crystal  symmetry  case  functional  remark  result
Rh2Ga2Ge  C2/m  -  PBEsol+DMFT  -  largest long-lived d-shell local moment in the paramagnetic state 0.055 Bohr magnetons; max. instantaneous d moment 1.169 Bohr magnetons; quasi-particle mass in units of the bare band mass 1.063
D022 VPt3  -  antimony on the vanadium site, 1 in 8  PBEsol+DMFT  -  largest long-lived d-shell local moment in the paramagnetic state 0.783 Bohr magnetons; max. instantaneous d moment 2.030 Bohr magnetons
Ti-Co-Al compound TiCo7Al8  Fd-3m, No. 227  far pair  PBEsol+DMFT  -  largest long-lived d-shell local moment in the paramagnetic state 0.837 Bohr magnetons; max. instantaneous d moment 1.805 Bohr magnetons
L10 CoPt  -  iridium on the platinum site, 25% Ir  PBEsol+DMFT  -  largest long-lived d-shell local moment in the paramagnetic state 0.910 Bohr magnetons; max. instantaneous d moment 1.684 Bohr magnetons
Ca-La-Ni compound Ca2LaNi  P4mm, No. 99  (110) facet, 5.0 Å film  PBEsol+DMFT  -  largest long-lived d-shell local moment in the paramagnetic state 0.049 Bohr magnetons; max. instantaneous d moment 0.980 Bohr magnetons; quasi-particle mass in units of the bare band mass 1.053
Zr-V-Ga compound Zr6VGa2  P-62m, No. 189  -  PBEsol+DMFT  -  largest long-lived d-shell local moment in the paramagnetic state 0.150 Bohr magnetons; max. instantaneous d moment 1.898 Bohr magnetons; quasi-particle mass in units of the bare band mass 1.028
manganese cobalt germanide (MnCo2Ge)  P4/mmm, No. 123  silicon on the germanium site, 25% Si  PBEsol+DMFT  -  largest long-lived d-shell local moment in the paramagnetic state 3.330 Bohr magnetons; max. instantaneous d moment 3.523 Bohr magnetons
RuFeSi  Cmcm  Co substituting for Fe, 25% Co  PBEsol+DMFT  -  largest long-lived d-shell local moment in the paramagnetic state 1.333 Bohr magnetons; max. instantaneous d moment 2.075 Bohr magnetons
manganese nickel selenide (MnNi3Se6)  R-3, No. 148  -  PBEsol+DMFT  -  largest long-lived d-shell local moment in the paramagnetic state 2.498 Bohr magnetons; max. instantaneous d moment 2.950 Bohr magnetons
Ir-Co-Ni-Al compound Ir2CoNiAl4  P4/mmm, No. 123  gold on the nickel site, 1 in 4  PBEsol+DMFT  -  largest long-lived d-shell local moment in the paramagnetic state 0.379 Bohr magnetons; max. instantaneous d moment 1.372 Bohr magnetons
LaScNi2Sn2  P-3m1  -  PBEsol+DMFT  -  largest long-lived d-shell local moment in the paramagnetic state 0.046 Bohr magnetons; max. instantaneous d moment 0.988 Bohr magnetons
D022 VPd3  I4/mmm  Ti substituting for V, 1 in 8  PBEsol+DMFT  -  largest long-lived d-shell local moment in the paramagnetic state 1.128 Bohr magnetons; max. instantaneous d moment 2.234 Bohr magnetons
TiCu2Al  Fm-3m  V substituting for Ti, 12.5% V  PBEsol+DMFT  -  largest long-lived d-shell local moment in the paramagnetic state 1.626 Bohr magnetons; max. instantaneous d moment 2.480 Bohr magnetons
Mn-Au-Ag compound MnAu9Ag2  P4/mmm, No. 123  neutral manganese on the gold site (site 3 of 4), 24-atom cell  PBEsol+DMFT  not the ground state  largest long-lived d-shell local moment in the paramagnetic state 3.943 Bohr magnetons; max. instantaneous d moment 4.021 Bohr magnetons
manganese iron germanide (MnFeGe)  Pmmn, No. 59  (010) facet, 7.5 Å film  PBEsol+DMFT  -  largest long-lived d-shell local moment in the paramagnetic state 3.800 Bohr magnetons; max. instantaneous d moment 3.899 Bohr magnetons
ZrTiSeTe3  Pm, No. 6  iron on the titanium site, 25% Fe  PBEsol+DMFT  -  largest long-lived d-shell local moment in the paramagnetic state 2.387 Bohr magnetons; max. instantaneous d moment 2.646 Bohr magnetons
Ni-Cu compound Ni5Cu  P4/mmm, No. 123  -  PBEsol+DMFT  -  largest long-lived d-shell local moment in the paramagnetic state 0.324 Bohr magnetons; max. instantaneous d moment 1.042 Bohr magnetons; quasi-particle mass in units of the bare band mass 2.234
Zr-Nb-Zn compound Zr4NbZn3  P4/mmm, No. 123  sodium on the zirconium site (next to 4 Nb, 4 Zn and 6 Zr), 25% Na  PBEsol+DMFT  -  largest long-lived d-shell local moment in the paramagnetic state 0.176 Bohr magnetons; max. instantaneous d moment 1.816 Bohr magnetons
trimanganese silicide  Fm-3m, No. 225  tin on the silicon site, 1 in 8  PBEsol+DMFT  doubtful: the result may owe much to the strain of another method's geometry  largest long-lived d-shell local moment in the paramagnetic state 2.503 Bohr magnetons; max. instantaneous d moment 2.902 Bohr magnetons
calcium nickel nitride  P42/mmc, No. 131  carbon on the nitrogen site, 1 in 8  PBEsol+DMFT  -  largest long-lived d-shell local moment in the paramagnetic state 0.180 Bohr magnetons; max. instantaneous d moment 1.031 Bohr magnetons
HfMoFe4  F-43m  neutral Mo vacancy, 24-atom cell  PBEsol+DMFT  -  largest long-lived d-shell local moment in the paramagnetic state 0.795 Bohr magnetons; max. instantaneous d moment 1.945 Bohr magnetons
Mn2AgSnSe4  I-42m  In substituting for Sn, 1 in 4  PBEsol+DMFT  -  largest long-lived d-shell local moment in the paramagnetic state 4.314 Bohr magnetons; max. instantaneous d moment 4.373 Bohr magnetons
Ti2In5  P4/mbm  Hg substituting for In (site 1 of 2), 1 in 20  PBEsol+DMFT  -  largest long-lived d-shell local moment in the paramagnetic state 0.459 Bohr magnetons; max. instantaneous d moment 1.721 Bohr magnetons
Co-Ni-Cu compound CoNiCu2  P3m1, No. 156  palladium on the cobalt site, 25% Pd  PBEsol+DMFT  -  largest long-lived d-shell local moment in the paramagnetic state 1.162 Bohr magnetons; max. instantaneous d moment 1.707 Bohr magnetons
silver molybdenum bromide (Ag2MoBr6)  R-3, No. 148  2D form, 2 layers  PBEsol+DMFT  -  largest long-lived d-shell local moment in the paramagnetic state 2.183 Bohr magnetons; max. instantaneous d moment 2.617 Bohr magnetons
SmRh2  Fd-3m  Cu substituting for Rh, 25% Cu  PBEsol+DMFT  -  largest long-lived d-shell local moment in the paramagnetic state 0.071 Bohr magnetons; max. instantaneous d moment 1.215 Bohr magnetons
Ta-Mn-Fe compound Ta2MnFe  Fm-3m, No. 225  (110) facet, 6.4 Å film  PBEsol+DMFT  -  largest long-lived d-shell local moment in the paramagnetic state 1.415 Bohr magnetons; max. instantaneous d moment 2.402 Bohr magnetons; quasi-particle mass in units of the bare band mass 1.993
Ca-Ir compound Ca4Ir  Pm-3m, No. 221  cobalt on the iridium site, 1 in 8  PBEsol+DMFT  -  largest long-lived d-shell local moment in the paramagnetic state 0.556 Bohr magnetons; max. instantaneous d moment 1.263 Bohr magnetons
V4ZnC2S  P-6m2, No. 187  -  PBEsol+DMFT  -  largest long-lived d-shell local moment in the paramagnetic state 0.177 Bohr magnetons; max. instantaneous d moment 1.812 Bohr magnetons; quasi-particle mass in units of the bare band mass 1.231
manganese disulfide  -  2D form  PBEsol+DMFT  -  largest long-lived d-shell local moment in the paramagnetic state 3.163 Bohr magnetons; max. instantaneous d moment 3.396 Bohr magnetons
silver copper manganese selenide (AgCu2MnSe4)  I-42m, No. 121  lead on the silver site, 1 in 4  PBEsol+DMFT  -  largest long-lived d-shell local moment in the paramagnetic state 3.465 Bohr magnetons; max. instantaneous d moment 3.686 Bohr magnetons
scandium molybdenum oxide (ScMoO2)  R-3m, No. 166  (11-20) facet, 7.6 Å film  PBEsol+DMFT  -  largest long-lived d-shell local moment in the paramagnetic state 0.823 Bohr magnetons; max. instantaneous d moment 1.981 Bohr magnetons; quasi-particle mass in units of the bare band mass 1.592